{"compound": "trimethylsilylated α-cristobalite SiO2(101) (2.4 OSiMe3/nm², 2.4 OH/nm²)", "system": "N atom (in C2H6N; bonded to 2 C, and to Si of the surface) of reacted Sn(NMe2)4 (split into C4H12N2Sn (with no bond to the surface), C2H6N (on Si) and C3H9N (with CH3 from the slab, with no bond to the surface)), surface coverage 0.61 nm⁻²", "method": "r2SCAN ΔSCF on r2SCAN+rVV10 geometries", "remark": "not checked against measurements; one of several forms of this termination; other products may be lower", "N 1s core-level shift relative to N bonded to 2 C and Sn in gas-phase Sn(NMe2)4 [eV]": -0.59, "initial-state N 1s CLS (ref.: N bonded to 2 C and Sn in gas-phase Sn(NMe2)4) [eV]": -0.06, "final-state (screening) part of the N 1s shift (relative to N bonded to 2 C and Sn in gaseous Sn(NMe2)4) [eV]": -0.53}
{"compound": "β-N4Si3", "space_group": "P63/m", "system": "Sn(Si) defect, charge -2, atom: N with 2 Si at 1.68 Å and 1 Sn at 2.12 Å, 2.0 Å from the defect", "method": "r2SCAN ΔSCF", "remark": "such values missed their lab check", "N 1s core-level shift relative to the same site in the perfect crystal [eV]": -2.32, "ΔEB(N 1s) relative to the perfect-crystal N site average [eV]": -2.22, "initial-state N 1s binding-energy shift with respect to the corresponding site in the pristine crystal [eV]": -1.98, "screening contribution to the N 1s binding-energy shift with respect to the corresponding site in the pristine crystal [eV]": -0.34}